DFT results

SrNbO<sub>3</sub> [Imma, no. 74] by DFT-PBEsol -> N(E) within ~0.2 eV of E<sub>F</sub> 0.244 states/eV per atom, relative energy vs. the Pm-3m polymorph -5.60 meV atom⁻¹
TaNbMo<sub>2</sub>As<sub>4</sub> [Pm, no. 6], -3.6% biaxial strain in (001), no Poisson relaxation by DFT-PBEsol -> N(E) within ~0.2 eV of E<sub>F</sub> 0.539 states/eV per atom
Sr<sub>2</sub>FeNbO<sub>6</sub> [P4/mmm, no. 123] by DFT (r2SCAN) -> N(E) within ~0.2 eV of E<sub>F</sub> 0.139 states/eV per atom, near-E<sub>F</sub> spin polarization -49.41 %, maximum local spin moment 4.017 μ_B
TaVCo<sub>6</sub> [P-6m2, no. 187], at 8 GPa by DFT (r2SCAN) -> N(E) within ~0.2 eV of E<sub>F</sub> 0.772 states/eV per atom
CaRuO2S [P4/mmm] by DFT-PBE -> N(E) within ~0.2 eV of E<sub>F</sub> 0.558 states/eV per atom, near-E<sub>F</sub> spin polarization 17.62 %
IrNiCuAl [P4mm, no. 99] by SCAN -> N(E) within ~0.2 eV of E<sub>F</sub> 0.618 states/eV per atom, average Fermi velocity 3.417 10⁵ m/s
YTaS<sub>2</sub> [R-3m, no. 166] by PW91 -> N(E) within ~0.2 eV of E<sub>F</sub> 0.854 states/eV per atom, average Fermi velocity 3.889 10⁵ m/s
TaVSe<sub>2</sub> [R-3m, no. 166], keeping the TaVS<sub>2</sub> lattice by DFT (LDA) -> N(E) within ~0.2 eV of E<sub>F</sub> 1.001 states/eV per atom, average Fermi velocity 3.633 10⁵ m/s